First-principles data

AuCu3-type uranium trialuminide was studied in LDA (remark: not the ground state; doubtful), where its ⟨vF⟩ equals 1.961 10⁵ m/s.